linear response in r2SCAN gives ZrTi₂Ga₄ in No. 139 a r2SCAN electron-phonon coupling constant λ including any spin-orbit correction of 0.45. r²SCAN predicts that MgHgSi₂P₄ in No. 82 has a r2SCAN-BTE κl ∥ a at room temperature of 7.29 W m⁻¹ K⁻¹, a phonon thermal conductivity along b at room temperature from r²SCAN Boltzmann transport calculations of 7.29 W m⁻¹ K⁻¹, a c-axis phonon thermal conductivity κph at room temperature (Boltzmann transport equation, r²SCAN meta-GGA) of 7.21 W m⁻¹ K⁻¹, a r2SCAN BTE mean free path Λ50 at 50% thermal conductivity accumulation at room temperature of 207.0 nm, a directionally averaged lattice thermal conductivity κl at room temperature for a monoisotopic composition (Peierls–Boltzmann equation, r2SCAN) of 7.36 W m⁻¹ K⁻¹ and a r2SCAN BTE 4ph share of heat-carrying phonon scattering at room temperature of 14.2 %.